MnTiNbSe4 [P1] | r2SCAN | formation energy -1.09 eV/atom
Sc5Ni9Si7 [P-6] | r2SCAN | formation energy -0.82 eV/atom